Calculated properties

## RbYO2 (space group R-3m), Cr on Y's site
HSE06 hybrid DFT results
(1−/0) acceptor level above the valence band: 3.94 eV
(1−/0) acceptor level below the conduction band: 1.22 eV

## (103)-oriented MnPd7P2 surface (space group I4/mmm, tetragonal), outermost layer a half layer of Pd, subsurface Pd and Pd
r2SCAN meta-GGA results
E_vac − E_F: 4.50 eV